First-principles data

diamond cubic silicon, substitutional boron dopant neighboring a substitutional indium dopant, charge -1, spin 1/2, about C3v symmetry, nucleus: Si with 4 Si at 2.36 Å, 6.33 Å from the atom with the most spin, mean of 3 alike; HSE06 (remark: the isotropic part lacks core polarization); ²⁹Si Fermi contact term -2.57 MHz; anisotropic part b of the silicon-29 hyperfine interaction (where A∥ = a + 2b) -1.34 MHz